lanthanum fluorosulfide [#166] by r²SCAN -> lattice thermal conductivity at 300 K, averaged over x, y and z 4.125 W/mK, κph(300 K) perpendicular to the c axis 4.558 W/mK, lattice thermal conductivity parallel to c (300 K) 3.261 W/mK, average κL at 300 K (isotopically pure) 4.129 W/mK
La2Sc2Ge2N [#139] by HSE -> compression modulus 86 GPa
Ba3Hf2SnO9 [#164], lattice parameters set to Ba3Ti2SnO9 values by HSE -> calculated smallest valence-to-conduction band gap at the same k-point 6.461 eV
Ti2NbZn3 [#123] by SevenNet-0 (machine-learned potential) -> V/N 15.6 Å3/atom
SiGe7O16 [#1] by GGA-PBEsol -> V/N 13.0 Å3/atom
Ti2Au2C [#166] by r²SCAN -> lattice parameter along the a axis 3.076 Å, c-axis lattice parameter 26.89 Å, mass per unit volume 11.34 g cm⁻³, avg. NN distance rNN 2.386 Å
InB3Sb2As2 [#38] by GGA-PBEsol -> formation enthalpy 0.42 eV per atom
fluorite-type PtSn2 by HSE -> lowest zone-center optical phonon frequency (negative if imaginary) 130.7 cm-1
W3Ta4Mo5 [#44] by HISS -> electronic DOS in a window of about ±0.4 eV centered on the Fermi energy 0.421 states/eV per atom
Ca4Nb2Se9 [P63/m] by GGA-PBEsol (remark: doubtful) -> mh* (harmonic average over directions) 0.612 m_0
MnIn [P6/mmm] by LDA (VWN) -> magnetization M 1.49 μB/atom
Pb2SiGe3 [#8], P = 6 GPa by r²SCAN+SOC -> V/N 25.2 Å3/atom
CoAlSi [#216] by DFT-LDA -> calculated band gap Eg 0.00 eV
Cd3ZnSe4 [#38], shear strain of +2.4% between the [010] and [100] directions by r²SCAN -> elastic strain energy 0.500 meV atom⁻¹, σ_shear 0.245 GPa
Mg3TaN3 [#63] by GGA-PBEsol -> V/N 13.0 Å3/atom
Ta4RhAu3 [#139] by r²SCAN -> electronic DOS in a window of about ±0.4 eV centered on the Fermi energy 0.612 states/eV per atom, maximum zone-centre vibrational frequency of the computational cell 195.3 cm-1, E_mix (ref. TaRh and TaAu, both P4/mmm) -1.791 meV atom⁻¹
Li2SiTeO6 [#146] by r²SCAN+rVV10 -> mh* (harmonic average over directions) 2.952 m_0
Sr4OSe3 [#123] by r²SCAN -> formation enthalpy -2.35 eV per atom
NaInS2 [#5] by DFT-LDA -> mh* (harmonic average over directions) 0.593 m_0
CuInC4N4 [#215] by r²SCAN (remark: doubtful: two programs disagree under PBEsol; without LO-TO splitting) -> highest-frequency Γ mode without LO–TO splitting 2268 cm-1
Sn2PbSi [#187] by HSEsol -> V/N 31.3 Å3/atom
Co4Ti3Al [#229] by GGA-PBEsol -> compression modulus 185 GPa
ZrVS4 [Cm] by HSE06+D3(BJ) -> formation enthalpy -1.32 eV per atom
CuNbAl2 [#123] by GGA-PBEsol -> Debye temperature ΘD from the average sound velocity 529.5 K